Calculated properties

scheelite-type CaMoO4, Fe_{Ca} center, 1 of 4 replaced
functional: BLYP
calculated electronic gap between occupied and empty levels: 0.163 eV

La3NOS2 (110) surface [C2/m, #12], film thickness 7.8 Å
functional: HISS+SOC
CBM depth below vacuum: 1.54 eV

VCrFe4Pt18 [I4/mmm, #139]
functional: DFT (r2SCAN)
remark: not the ground state
magnetic moment per atom: 1.00 μB/atom

Mo2Ir3Rh3 [P-6m2, #187], neutral N_{i} center, 24-atom supercell
functional: DFT (r2SCAN)
largest atomic shift in the host crystal: 0.137 angstrom

face-centered cubic Pd
functional: hybrid DFT (HSE06)
N(E) within ~0.4 eV of EF: 1.399 states/eV per atom

Sr2TiSnO6 [Fm-3m, #225]
functional: DFT (PBEsol)
remark: doubtful: the cell and its end members may not have kept one structure
energy of mixing ΔE_mix (reference states: SrTiO3 and SrSnO3, both in space group Pm-3m): -2.789 meV per atom

Ba2SiS4 [Ama2, #40]
functional: SCAN
hole effective mass mh* harmonically averaged over directions: 1.305 mₑ

GdCuCd [P-62m], (10-10) surface, 19.2 Å film
functional: HSE03
magnetic moment per atom: 2.62 μB/atom

KCuSe [P63/mmc, #194], neutral V_{Se} center, supercell size: 24 atoms, reference: pure elements
functional: hybrid DFT (HSE06)
remark: doubtful: it includes the strain energy of another functional's geometry
defect formation enthalpy ΔHf: 4.55 eV

Pb2SeTe [P4/nmm], (100) surface, 8.9 Å film
functional: DFT (PBEsol)
surface energy σ: 0.30 J/m2

Zr2Ti2NbN5 [R-3m, #166], Sn_{Nb} center, 1 of 4 replaced
functional: DFT (r2SCAN)
lattice parameter along the a axis: 3.150 angstrom
unit-cell edge length c: 38.11 angstrom
mean distance between the dopant and its 6 nearest neighbours: 2.177 angstrom
change in cell volume per atom: 1.207 %

O2I [P21/c, #14], neutral V_{O} center (site 1 of 4), supercell size: 24 atoms, chemical potential limit: O-rich
functional: DFT (LDA)
remark: doubtful: it includes the strain energy of another functional's geometry
defect formation enthalpy ΔHf: 0.88 eV

D88 Zr5Si3, Ta_{Zr} center (8-fold site), 1 of 20 replaced
functional: PET-OMat-S (machine-learned potential)
substitutional energy: 0.25 eV

RuPd2NiGe2 (100) surface [P42/nmc, #137], film thickness 5.5 Å
functional: hybrid DFT (HSE06)
remark: doubtful: it includes the strain energy of another functional's geometry
surface energy σ: 1.59 J/m2

Ca3Au4Zn2In2 [P-3m1], neutral Zn interstitial, 33-atom cell
functional: hybrid DFT (HSE06)
N(E) within ~0.4 eV of EF: 0.361 states/eV per atom

CaScPt2Al [I-4m2, #119]
functional: vdW-DF-cx
N(E) within ~0.2 eV of EF: 0.551 states/eV per atom

In2AlSb3 [P1], Se substituting for Sb (next to 3 Al, 1 In and 2 Sb), 1 in 18
functional: PET-OMat-S (machine-learned potential)
substitutional energy: -0.28 eV

PdCu5 [Cmmm, #65]
functional: DFT (PBEsol)
N(E) within ~0.4 eV of EF: 0.314 states/eV per atom

Hg2ZnCd3S2Se4 [P1, #1]
functional: PET-OMat-S+D3(BJ) (machine-learned potential)
volume: 26.6 A^3/atom

CaPdZnGa [R3m, #160]
functional: SevenNet-0 (machine-learned potential)
bulk modulus K: 57 GPa

Rb2AgNbSe4 (100) surface [Fddd, #70], film thickness 6.0 Å
functional: DFT (r2SCAN)
remark: doubtful: it includes the strain energy of another functional's geometry
surface energy σ: 0.87 J/m2

NbCo5 (100) surface [Cmmm, #65], film thickness 5.3 Å
functional: DFT (r2SCAN)
surface energy σ: 2.51 J/m2

Pt2Ni12Ge7 [P-6, #174], In_{Ge} center (site 1 of 3), 1 of 14 replaced
functional: hybrid DFT (HSE06)
N(E) within ~0.4 eV of EF: 0.286 states/eV per atom

Pt5In [C2/m]
functional: DFT (PBEsol)
N(E) within ~0.4 eV of EF: 0.890 states/eV per atom

Sc2Fe3Al (10-10) surface [P63/mmc, #194], film thickness 4.3 Å
functional: PET-OMat-S (machine-learned potential)
surface energy σ: 1.69 J/m2

MgAg2SiTe4 [I-42m]
functional: DFT (r2SCAN)
hole effective mass mh* harmonically averaged over directions: 0.281 mₑ

NiIn3 [P42/mnm, #136]
functional: HSEsol
N(E) within ~0.4 eV of EF: 0.368 states/eV per atom

ordered SrSi0.25Ge0.75 [Pmm2, #25], Pb_{Ge} center (site 3 of 3), 1 of 12 replaced
functional: DFT (r2SCAN)
lattice parameter along the a axis: 4.191 angstrom
length of lattice vector b: 4.853 angstrom
unit-cell edge length c: 11.41 angstrom
mean distance between the dopant and its 2 nearest neighbours: 2.831 angstrom
change in cell volume per atom: 1.741 %

Hf3Zr3AlBi2 [P-62m], neutral Al-on-Bi antisite, 27-atom cell, from the pure elements
functional: DFT (r2SCAN)
defect formation enthalpy ΔHf: 0.57 eV

Ca2CuO2Cl2 [I4/mmm, #139]
functional: MACE-MPA-0 (machine-learned potential)
formation energy: -2.17 eV per atom

Zn8S5Te3 [Cm], neutral Te vacancy (site 2 of 3), 32-atom cell, from the pure elements
functional: WC
remark: doubtful: it includes the strain energy of another functional's geometry
defect formation enthalpy ΔHf: 2.80 eV

TaIr2Ga (100) surface [I4/mmm, #139], film thickness 6.0 Å
functional: hybrid DFT (HSE06)
remark: doubtful
N(E) within ~0.2 eV of EF: 0.607 states/eV per atom